{"formula": "monoclinic Al₂SeSTe", "sg": "Cc", "xc": "HSE06", "formation energy referenced to the I41md phases of Al₂Se₂Te and Al₂S₂Te [meV/atom]": 0.722}